* HfZrO4 in Pc, Mg on Hf's site next to Sr on Hf's site, polar orthorhombic phase, Hf and Zr in alternate (001) planes, charge 0, atom: Mg with 7 O at 1.99 to 2.49 Å, part of the defect: HSE06 ΔSCF on r²SCAN geometries (remark: such values missed their lab check, which had only other elements; the frozen core may make Mg's shifts 10 to 20% too large) Mg 2p core-level shift with respect to Mg_Hf in the -2 charge state 0.22 eV
* β-gallium(III) oxide in C2/m, #12, germanium substituting for gallium next to magnesium substituting for gallium, charge 0, on the Ga site with 4 O at 1.84 to 1.87 Å and the Ga site with 6 O at 1.94 to 2.07 Å, atom: Mg with 6 O at 1.98 to 2.12 Å, part of the defect: HSE06 ΔSCF on r²SCAN geometries (remark: such values missed their lab check, which had only other elements; the frozen core may make Mg's shifts 10 to 20% too large) Mg 2p core-level shift with respect to Mg_Ga in the -1 charge state 0.45 eV
* 4H-silicon carbide, magnesium substituting for silicon next to nitrogen substituting for carbon, 4H polytype, charge -1, on the Si site with 4 C at 1.88 to 1.89 Å and the C site with 4 Si at 1.88 to 1.90 Å, atom: Mg with 3 C at 2.07 to 2.09 Å and 1 N at 2.09 Å, part of the defect: PBEsol ΔSCF on r²SCAN geometries (remark: such values missed their lab check, which had only other elements; the frozen core may make Mg's shifts 10 to 20% too large) Mg 2p core-level shift with respect to Mg_Si in the -2 charge state 0.94 eV
* α-aluminum oxide, gallium substituting for aluminum next to magnesium substituting for aluminum, charge -1, atom: Mg with 6 O at 1.94 to 2.09 Å, part of the defect: r²SCAN ΔSCF (remark: such values missed their lab check, which had only other elements; the frozen core may make Mg's shifts 10 to 20% too large) Mg 2p core-level shift with respect to Mg_Al in the -1 charge state 0.01 eV, initial-state Mg 2p binding-energy shift with respect to the Mg_Al defect with charge -1 0.02 eV, final-state component of the Mg 2p CLS (vs. Mg_Al with q = -1) -0.01 eV